{"compound": "V₅Ni", "space_group": "P2/m", "method": "r2SCAN+rVV10", "volume [Å³/atom]": 12.6}
{"compound": "InGa3As4", "space_group": "Amm2", "method": "WC", "mixing energy relative to InAs and GaAs in the P42/mnm structure [meV per atom]": 14.67}